{"formula": "Cu5Al4", "sg": "I4/mmm", "xc": "SG4", "DOS near E_F (about ±0.2 eV) [states/eV per atom]": 0.331}
{"formula": "MnNiAl2", "sg": "P4/mmm", "xc": "RPA@PBEsol", "remark": "doubtful: it includes the strain energy of another functional's geometry", "heat of formation [eV per atom]": -0.42}
{"formula": "Ca2NiPdO6", "sg": "R3", "xc": "PET-OMat-S (machine-learned potential)", "bulk elastic modulus [GPa]": 103}
{"formula": "La6Sn3O2", "sg": "I4/mmm", "case": "+1.6% isotropic strain within the (001) plane", "xc": "DFT-PBEsol", "DOS near E_F (about ±0.4 eV) [states/eV per atom]": 0.585, "E_strained − E_unstrained [meV/atom]": 5.367, "average in-plane normal stress (+ tensile, − compressive) [GPa]": 1.861}
{"formula": "FeMnS3", "sg": "P21/m", "xc": "DFT-HSE06", "magnetization M [Bohr magnetons per atom]": 1.03}
{"formula": "Hg4Se2STe", "sg": "I-42m", "xc": "DFT-r2SCAN", "atomic volume [Å^3/atom]": 30.1}
{"formula": "KMg4Sb3", "sg": "R-3m", "xc": "DFT-PBEsol", "heat of formation [eV per atom]": -0.45}
{"formula": "wurtzite CdSe", "sg": "P63mc", "case": "+6.75% shear strain between [11-20] and [0001]", "xc": "DFT-PBEsol", "calculated E_g (direct) [eV]": 0.444, "experiment": "CdSe (P63mc): band gap 1.75 eV (n-type)"}